[transition-state theory on r²SCAN+rVV10] SiOCH model surface of methylated a-SiO2 (2.8 Si-CH3/nm², 1.4 OH/nm²), aniline adsorbed, 1.45 nm² cell, gas at 10 Pa (remark: not checked against measurements; one patch of a glass that a learned potential made; the slab may have a lower form): lg θeq for molecular adsorption at 250 °C, with no reactions considered = -5.3